formula, case, functional, remark, Zr 3d5/2 XPS binding energy referred to the vacuum level of the surface before adsorption and calibrated to a single measured peak [eV]
OH-terminated m-ZrO₂(-111) (4.5 bridging OH nm⁻²), "surface Zr atom (bonded to 6 O; 1.8 Å below the adsorbate-free surface's top heavy atom) beside reacted HfCp(NMe2)3 (turned into C11H24HfN3 (with H from the slab, on O)), coverage 0.75 × 10¹⁴ cm⁻²", r2SCAN ΔSCF on r2SCAN+rVV10 geometries, "its lab check passed, but had no case like this; its calibration, in a metal, may not carry over; other products may be lower; less sure, as electrons probably drifted into a level that the hole pulls down; less sure for a transition metal in a compound", 186.12
a-SiO₂ (4.1 OH/nm²), "Zr atom (in C11H24N3Zr; bonded to 3 N and 5 C, and to O of the surface) of reacted ZrCp(NMe2)3 (turned into C11H24N3Zr (with H from the slab, on O)), coverage 0.69 × 10¹⁴ cm⁻²", HSE06 ΔSCF on r2SCAN+rVV10 geometries, "its lab check passed, but had no case like this; one small patch, and a learned potential made the glass; the surface is metastable, as it has a lower form; its calibration, in a metal, may not carry over; other products may be lower; less sure for a transition metal in a compound", 185.90